tetragonal LaKF4 in P4/mmm by HSE06 (remark: doubtful) -> hole effective mass mh* harmonically averaged over directions 2.714 m_e
AlAsO4 in C2221 by GLLB-SC -> hole effective mass mh* harmonically averaged over directions 3.575 m_e
orthorhombic NaZn2AlSe4 in Ama2 by r²SCAN (remark: doubtful) -> hole effective mass mh* harmonically averaged over directions 0.851 m_e
CuPt-ordered Ga2PAs by PBEsol+SOC -> hole effective mass mh* harmonically averaged over directions 0.134 m_e
tetragonal scheelite BiVO4 in I4_1/a, (001) biaxial strain, ε = +1.6% by PBEsol -> hole effective mass mh* harmonically averaged over directions 1.116 m_e, strain-induced change in total energy 4.267 meV/atom, mean biaxial stress (tension positive) 3.321 GPa
trigonal TlZnSbBr6 in P312 by vdW-DF3-opt2 -> hole effective mass mh* harmonically averaged over directions 3.044 m_e
monoclinic MgBeZn4S6 in Cm, uniaxial [100] strain of -2% by PBEsol -> hole effective mass mh* harmonically averaged over directions 0.556 m_e, strain-induced change in total energy 2.184 meV/atom, uniaxial stress (tension positive) -1.757 GPa
orthorhombic Ag2CuF4 in Cmce by PBEsol -> hole effective mass mh* harmonically averaged over directions 1.591 m_e, largest on-site spin moment 0.639 μB
Hg2Mg3S4Se in I-4m2 by MGGAC -> hole effective mass mh* harmonically averaged over directions 0.574 m_e
monoclinic SbB3N4 in Cm, cell parameters taken from AlB3N4 by LDA (remark: doubtful: the gap is so narrow that the bands may be inverted) -> hole effective mass mh* harmonically averaged over directions 0.989 m_e
brannerite-type ZnV2O6 in C2/m, uniaxial [001] strain of -2% by PBEsol -> hole effective mass mh* harmonically averaged over directions 1.220 m_e
rhombohedral KNa2P in R3m by HLE16 (remark: doubtful) -> hole effective mass mh* harmonically averaged over directions 0.977 m_e